## KCoTiO4 (I-4)
r2SCAN+U results
VB1–VB2 splitting in the spin channel of the VBM: 0.37 eV

## LiY₂FeO₆ (R3̄)
r2SCAN+U results
VB1–VB2 splitting in the spin channel of the VBM: 0.35 eV

## Rb2NpPuO6 (Fm-3m)
DFT-r2SCAN results
VB1–VB2 splitting in the spin channel of the VBM: 0.06 eV

## CaVTeO6 (P-31c)
DFT-r2SCAN results
VB1–VB2 splitting in the spin channel of the VBM: 0.00 eV